Formula, Space group, System, Functional, Remark, Result
Mg2Sn2AsP3, C2, "gap: HSE06, wavelength: 365, pitch: 164, height: 292", an index that was given by hand, with an index that was given by hand, efficiency η of a metalens zone (λ = 365 nm) 13.2 %; refractive index n of the film at 365 nm 3.50; film extinction coefficient at 365 nm 0.70
Sr3WO6, P21/c, -, "Meep, on r2SCAN with the gap of HSE06", -, efficiency η of a metalens zone (λ = 365 nm) 64.9 %
La2Sn2O7, Fd-3m, -, "Meep, on r2SCAN with the gap of HSE06", -, efficiency η of a metalens zone (λ = 365 nm) 60.7 %
MgSnAsP, I212121, -, "Meep, on r2SCAN with the gap of HSE06", -, efficiency η of a metalens zone (λ = 365 nm) 12 %
MgBe2As2, P-3m1, "gap: G0W0, wavelength: 365, pitch: 164, height: 292", "Meep, on r2SCAN with the gap of G0W0@r2SCAN", -, efficiency η of a metalens zone (λ = 365 nm) 78.1 %
B4 MgSe, -, -, "Meep, on r2SCAN+rVV10 with the gap of HSE06", -, efficiency η of a metalens zone (λ = 365 nm) 74.2 %
calcite-type InBO3, R-3c, -, "Meep, on r2SCAN with the gap of HSE06", -, efficiency η of a metalens zone (λ = 365 nm) 39.2 %
CaHf(BO3)2, R-3, -, "Meep, on r2SCAN with the gap of HSE06", -, efficiency η of a metalens zone (λ = 365 nm) 35.8 %
La2Ti2O7, C2/m, -, "Meep, on r2SCAN with the gap of HSE06", -, efficiency η of a metalens zone (λ = 365 nm) 54.4 %
K2NaTlO3, P21/c, -, "Meep, on r2SCAN with the gap of HSE06", -, efficiency η of a metalens zone (λ = 365 nm) 23 %
Ag2TeO3, P21/c, "gap: own, wavelength: 365, pitch: 164, height: 292", "Meep, on r2SCAN", -, efficiency η of a metalens zone (λ = 365 nm) 13.5 %
Sr6CaSn(BO3)6, R-3, -, "Meep, on r2SCAN with the gap of HSE06", -, efficiency η of a metalens zone (λ = 365 nm) 31.7 %